Calculated properties

Calculations on the FrLi2As(010) surface (#59) (7.0 Å thick layer) with HISS yield a calculated band gap of 1.25 eV.

Calculations on the ordered Zr0.5Ti1.5Ge(100) surface (#107) (7.4 Å thick layer) with HSE06 yield a calculated band gap of 0.00 eV.

Calculations on Sc5PtNi4 (#123) with HISS yield a calculated band gap of 0.00 eV.

With HSE06, we obtain for a (10-11)-oriented slab of BaGa3 (thickness ~7 Å, Ge replacing the outermost Ga atoms) a calculated band gap of 0.00 eV.

Calculations on Ti3MoC4 (#166) with PBEsol yield a calculated band gap of 0.00 eV.

With HSE06, we obtain for MgSiSbAs (#24) a calculated band gap of 1.27 eV.

With PBEsol, we obtain for the Cu3Au-type VPt3(311) surface (4.7 Å thick layer) a calculated band gap of 0.00 eV.

Calculations on the AgIn3(11-20) surface (#187) (4.8 Å thick layer) with HSE06 yield a calculated band gap of 0.00 eV.

Calculations on a (100) film of CaCo2P2 (about 8 Å thick (on the ordered crystal's own axes), with Mg for the outermost Ca) with PBEsol yield a calculated band gap of 0.00 eV.

Calculations on TiVSn (#139) with SCAN+rVV10 yield a calculated band gap of 0.00 eV.

Calculations on the Mg2Zn3Ga4(110) surface (#69) (8.8 Å thick layer) with BEEF-vdW yield a calculated band gap of 0.00 eV.

Calculations on the (100) surface of InP (P42/mnm) (7.2 Å film) with r2SCAN+D3(BJ)-ATM yield a calculated band gap of 1.57 eV. When bulk InP (phase not stated) is measured, the band gap is 1.42 eV (direct, extrapolated to 0 K (Varshni fit)).

With HSE06, we obtain for ZrNbNiSi2 (#12) a calculated band gap of 0.00 eV.

With HISS, we obtain for the (100) surface of HfNi2Si2 (P4/nmm) (3.7 Å film) a calculated band gap of 0.00 eV.

Calculations on the AgInHfS3(010) surface (#63) (15.0 Å thick layer) with HSE06 yield a calculated band gap of 0.83 eV.

Calculations on the Ru4Ni(001) surface (#71) (19.6 Å thick layer) with HISS yield a calculated band gap of 0.00 eV.

Calculations on a (010) film of IrAsTe (about 12 Å thick, with Se for the outermost Te) with GW (G0W0 from PBE) yield a calculated band gap of 1.28 eV.

With PBEsol, we obtain for Ti7Cr6 (#166) a calculated band gap of 0.00 eV.

With HSE06, we obtain for the Rb2KRhCl6(11-20) surface (#164) (10.5 Å thick layer) a calculated band gap of 3.24 eV.

Calculations on Li4LaSb3O8 (I4mm) with TASK yield a calculated band gap of 1.12 eV.

With HISS, we obtain for the Cu2InAlTe4(100) surface (#121) (9.1 Å thick layer) a calculated band gap of 1.46 eV.

With HSE06, we obtain for AlSc2GaN4 (P2/m) a calculated band gap of 2.26 eV.

Calculations on Sc4AsTe3 (#139) with HSEsol yield a calculated band gap of 0.00 eV.

With r²SCAN, we obtain for FePt2Au (#123) a calculated band gap of 0.00 eV.